DFT-LDA run on CaCd2Zn2Se5 [R3m] finished: enthalpy of formation = -0.78 eV/atom
GGA-PBEsol run on Ba2BN2Cl [R-3m] finished: electron effective mass m* = 0.42 m_e